ωB97M-V//ωB97X-D3(BJ) run on the gas-phase oxidative addition IrCp(CO) + NH3 → IrH(NH2)Cp(CO) finished: Eckart-barrier tunneling enhancement factor at the highest saddle point of the singlet route at 100 °C = 1, Eckart-barrier tunneling enhancement factor at the highest saddle point of the singlet route at 200 °C = 1, Eckart-barrier tunneling enhancement factor at the highest saddle point of the singlet route at 300 °C = 1, Eckart-barrier tunneling enhancement factor at the highest saddle point of the singlet route at 400 °C = 1
ωB97M-V//ωB97X-D3(BJ) run on gas-phase formation of Al(CH3)2Cl and CH4 from Al(CH3)3 and HCl by protonolysis finished: Eckart tunneling correction factor for the highest transition state at 100 °C = 1, Eckart tunneling correction factor for the highest transition state at 200 °C = 1, Eckart tunneling correction factor for the highest transition state at 300 °C = 1, Eckart tunneling correction factor for the highest transition state at 400 °C = 0.99
ωB97M-V//ωB97X-D3(BJ) (ωB97X-V for some structures) run on gas-phase reaction MoO2Br2 + Si(NH2)4 → MoO(NHSi(NH2)3)(OH)Br2, second reactant: a molecular model of an amino group; surface modeled: silicon nitride (remark: another of the model's groups binds in the highest saddle, which may lie too low) finished: Eckart tunneling correction factor for the highest transition state at 100 °C = 2.2, Eckart tunneling correction factor for the highest transition state at 200 °C = 1.6, Eckart tunneling correction factor for the highest transition state at 300 °C = 1.4, Eckart tunneling correction factor for the highest transition state at 400 °C = 1.3
ωB97M-V//ωB97X-D3(BJ) run on gas-phase reaction Hf(CH3O)(MeCp)2(CH3) + B(OH)(OSiH3)2 → Hf(OB(OSiH3)2)(MeCp)2(CH3) + CH3OH, second reactant: a molecular model of boron's hydroxyl; surface modeled: silica finished: Eckart tunneling correction factor for the highest transition state at 100 °C = 1, Eckart tunneling correction factor for the highest transition state at 200 °C = 1, Eckart tunneling correction factor for the highest transition state at 300 °C = 1, Eckart tunneling correction factor for the highest transition state at 400 °C = 1